Simulation summary

Task: estimate the AM05 result for ordered Cs0.5Rb0.5BaP (P-4m2).
Answer: elastic constant C13 11.59 GPa, elastic constant C33 42.65 GPa, elastic constant C44 3.37 GPa, Poisson's ratio (Hill average) 0.358, longitudinal speed of sound in a polycrystal 2.829 km/s and transverse speed of sound in a polycrystal 1.329 km/s